Formula & Symmetry & Functional & Formation energy per atom [eV atom⁻¹] \\
\hline
HfMoP & #189 & WC & -1.0 \\
TaTiSi & #189 & DFT (r2SCAN) & -0.7 \\
PdCo₂InSb & #156 & DFT (PBEsol) & -0.1 \\
Ta₃Ge₅As & #5 & DFT (PBEsol) & -0.3 \\